DFT results

When BiIn2Au2Sb (space group P-4m2) (+3% isotropic strain within the (001) plane) is calculated with DFT-HSE06, the density of electronic states g(E) within roughly 0.2 eV on either side of the Fermi level is 0.316 states/eV per atom and the mean biaxial stress (tension positive) is 2.088 GPa.
We ran DFT-PBEsol on PdK2Cl3Br (space group Amm2) and found that its E_form is -1.40 eV atom⁻¹.
We ran DFT-PBEsol on SnNa2GeCl6 (space group R3) (remark: without LO-TO splitting) and found that its highest-frequency Γ mode without LO–TO splitting is 267 cm⁻¹.
When NaLuO2 (space group P63/mmc) (+2% uniaxial strain along [1-100], other dimensions held) is calculated with r2SCAN+rVV10, the strain energy is 4.066 meV per atom and the uniaxial stress σ (positive in tension) is 4.903 GPa.